a C_3≡Si• defect near the interface of SiO2 on the polar faces of 4H-SiC (0.8 Å into the 4H-SiC from interface 1, the Si face, (0001), of 4H-SiC against SiO2, total charge 0, reaction: Si-H → bare Si + H in a nearby bond) was studied in r2SCAN meta-GGA (remark: one path at one site in one model; the bonds that change differ from those named; a lower spin state wasn't relaxed; the same calculation in HSE06 missed its lab check), where its energy of the transition state relative to the neutral passivated site alone equals 3.95 eV.